{"formula": "clean Si(001) 2×1", "case": "reaction PH2C(CH3)3(g) → PHC(CH3)3* + H* (dissociative adsorption) at neighbouring atoms of two dimers in one row (bare Si and bare Si), 2.36 nm² cell", "xc": "rev-vdW-DF2//r²SCAN+rVV10", "remark": "not checked against measurements", "precursor-state adsorption energy before reaction (negative = bound) [eV]": -1.63}
{"formula": "α-cristobalite SiO2(101) with 4.9 single silanols per nm²", "case": "reaction O-Zr(NMe2)3* + H → O-Zr(NMe2)2(NMeCH2)* + H2 (hydrogen abstraction by a radical; following O-H* + Zr(NMe2)4 → O-Zr(NMe2)3* + HNMe2; the grafted Zr is bonded to one O and one OH of the surface), 1.63 nm² cell", "xc": "r²SCAN+rVV10", "remark": "not checked against measurements", "precursor-state adsorption energy before reaction (negative = bound) [eV]": -0.10, "reaction energy from separated reactants to separated products [eV]": -0.78, "energy of reaction from isolated reactants to adsorbed products, before any product desorbs [eV]": -0.87, "desorption energy of the gaseous product [eV]": 0.10}
{"formula": "Si0.5Ge0.5(100)-(2×1) slab whose dimer atoms each carry one H", "case": "reaction Si-H* + AlMe3 → Si-AlMe2* + CH4 (ligand exchange on a hydrogen-ended surface), 1.22 nm² cell", "xc": "ωB97M-V//r²SCAN+rVV10 with a CCSD(T) cluster correction", "remark": "not checked against measurements; one random arrangement of the alloy", "precursor-state adsorption energy before reaction (negative = bound) [eV]": -0.56, "reaction energy from separated reactants to separated products [eV]": -0.73, "energy of reaction from isolated reactants to adsorbed products, before any product desorbs [eV]": -0.94, "desorption energy of the gaseous product [eV]": 0.22}